Computed values

r²SCAN+rVV10 predicts that teschemacherite (NH4HCO3) has a per-atom electron population of the occupied N(2p) states of 4.2 and a mean energy of the filled nitrogen 2p states measured from the valence band edge of -6.64 eV.